{"compound": "[La(HO2)2(OH)(H2O)3] in aqueous solution", "system": "roughly dodecahedral, singlet, ligand bound by 2 O and 2 OH, protonated at coordinated O ×2; ligand, in any protonation state: peroxide", "method": "B3LYP-D4/C-PCM with 12 explicit outer waters", "average La–O(ligand) bond length [Å]": 2.471, "mean bond length from La to the ligand's OH [Å]": 2.634, "average La–OH bond length [Å]": 2.479, "mean bond length ⟨La–Ow⟩ [Å]": 2.680, "H-bond count with outer waters (solute as donor)": 8, "number of solute–outer water hydrogen bonds with the solute as acceptor": 7}